HfZrTi2N4 in Cm, 1 + 1 superlattice by MACE-MPA-0 (machine-learned potential) -> bulk modulus 248 GPa
Co<sub>2</sub>NiPtCu<sub>4</sub> in P4mm, superlattice period 1 + 1 by PET-OMat-S (machine-learned potential) -> bulk modulus 168 GPa
TaNbCN in P3m1, superlattice period 2 + 2 by MACE-MPA-0 (machine-learned potential) -> bulk modulus 328 GPa
In4AsPSb2 in P222, 3 + 3 superlattice by PET-MAD-S 1.6 (machine-learned potential) -> bulk modulus 51 GPa
ordered WGe<sub>0.25</sub>Si<sub>1.75</sub> in Imm2 by SevenNet-l3i5 (machine-learned potential) -> bulk modulus 218 GPa
Al<sub>2</sub>LaSbO<sub>6</sub> in P4/mmm, superlattice period 1 + 1 by MACE-MPA-0 (machine-learned potential) -> bulk modulus 181 GPa
PdPtSi<sub>2</sub> in P2<sub>1</sub>/m, superlattice period 1 + 1 by PET-MAD-S 1.6 (machine-learned potential) -> bulk modulus 156 GPa
Co2Zn2O2TeSe in P3m1, 1 + 1 superlattice by SevenNet-l3i5 (machine-learned potential) -> bulk modulus 77 GPa
CsK<sub>3</sub>Cd<sub>2</sub>Hg<sub>2</sub>Sb<sub>4</sub> in Pm, superlattice period 1 + 1 by PET-MAD-S 1.6+D3(BJ) (machine-learned potential) -> bulk modulus 25 GPa
MnFeNi<sub>2</sub>Ge<sub>2</sub> in P-3m1, superlattice period 1 + 1 by PET-OMat-S (machine-learned potential) -> bulk modulus 125 GPa
CoRuO<sub>3</sub> in R3c by PET-OMat-S (machine-learned potential) (remark: not the ground state) -> bulk modulus 180 GPa
Ni<sub>2</sub>Pd<sub>2</sub>SiGe<sub>3</sub> in Pm, superlattice period 1 + 1 by PET-OMat-S (machine-learned potential) -> bulk modulus 130 GPa